Computed values

crystal & symmetry & case & theory & remark & highest-frequency Γ mode without LO–TO splitting [cm^-1] \\
\hline
manganese nitride (Mn$_{6}$N) & P-31m & +1.6% biaxial strain in the (0001) plane & HSE & without LO-TO splitting & 642 \\